First-principles data

We ran PBEsol on Bi:ZrO2 in the antipolar Pbca phase, 18.8 cation% Bi, with compensating V_O on 4.69% of O sites (fully relaxed, single Zr26Bi6O61 SQS) (remark: not checked against measurements) and found that its shortest edge of the pseudocubic cell is 5.072 Å, its middle edge of the pseudocubic cell is 5.166 Å and its longest edge of the pseudocubic cell is 5.329 Å. We ran r²SCAN+rVV10 on aluminum-doped HfO2, monoclinic P21/c polymorph, 6.25% cation-site substitution, 1.56% of O sites vacant as compensation (film constrained in plane to the (001) net of the polar phase, biaxially strained by -2%, own lowest-energy orientation, alloy modeled by one Hf30Al2O63 SQS) (remark: not checked against measurements) and found that its shortest edge of the pseudocubic cell is 4.898 Å, its middle edge of the pseudocubic cell is 5.118 Å and its longest edge of the pseudocubic cell is 5.320 Å. When Hf0.5Zr0.5O2:Sn (37.5 cat%) in the monoclinic P21/c phase (fully relaxed, single Sn12Hf10Zr10O64 SQS) is calculated with r²SCAN+rVV10 (remark: not checked against measurements; the monoclinic phase is strongly distorted), the shortest edge of the pseudocubic cell is 5.026 Å, the middle edge of the pseudocubic cell is 5.141 Å and the longest edge of the pseudocubic cell is 5.472 Å. When monoclinic (P21/c) Hf0.5Zr0.5O2 with Ge on 18.8% of the cation sites (stress-free, one quasi-random Hf13Zr13Ge6O64 cell) is calculated with r²SCAN+rVV10 (remark: not checked against measurements; the monoclinic phase is strongly distorted), the shortest edge of the pseudocubic cell is 5.057 Å, the middle edge of the pseudocubic cell is 5.062 Å and the longest edge of the pseudocubic cell is 5.356 Å. We ran r2SCAN on tetragonal ZrO2:Gd,Nb (P42/nmc, 6.25% Gd and 6.25% Nb relative to all cations) (fully relaxed, single Zr28Gd2Nb2O64 SQS) (remark: not checked against measurements) and found that its shortest edge of the pseudocubic cell is 5.106 Å, its middle edge of the pseudocubic cell is 5.119 Å and its longest edge of the pseudocubic cell is 5.237 Å. We ran PBEsol on tetragonal (P42/nmc) HfO2 with Ga on 18.8% of the cation sites and compensating vacancies on 4.69% of the O sites (stress-free, one quasi-random Hf26Ga6O61 cell) (remark: not checked against measurements; the tetragonal cell is distorted, and is tetragonal only on average) and found that its shortest edge of the pseudocubic cell is 5.031 Å, its middle edge of the pseudocubic cell is 5.061 Å and its longest edge of the pseudocubic cell is 5.141 Å. When tetragonal (P42/nmc) Hf0.5Zr0.5O2 with Y on 12.5% of the cation sites and compensating vacancies on 3.12% of the O sites (clamped to the polar phase's (111) plane at -2% biaxial strain, in its own lowest orientation, one quasi-random Hf14Zr14Y4O62 cell) is calculated with r2SCAN (remark: not checked against measurements; the tetragonal cell is distorted, and is tetragonal only on average), the shortest edge of the pseudocubic cell is 5.101 Å, the middle edge of the pseudocubic cell is 5.128 Å and the longest edge of the pseudocubic cell is 5.154 Å. When titanium-doped o-Hf0.5Zr0.5O2 (Pbcn), dopant content 6.25% of cation sites (fully relaxed, single Hf15Zr15Ti2O64 SQS) is calculated with r2SCAN (remark: not checked against measurements), the shortest edge of the pseudocubic cell is 4.925 Å, the middle edge of the pseudocubic cell is 5.204 Å and the longest edge of the pseudocubic cell is 5.712 Å.